Computed values

1. (110)-oriented Rb₂Zn₃O₄ surface (C2/c): r2SCAN+rVV10 surface energy γ 0.56 J/m2
2. (110)-oriented CsPt₄Ge₄ surface (I4/m): GGA-PBE surface energy γ 0.62 J/m2
3. (010)-oriented AgS₂ surface (Pnnm): r²SCAN surface energy γ 0.30 J/m2
4. (100)-oriented LaPa₃As₄ surface (Pm3̄m): r²SCAN surface energy γ 0.88 J/m2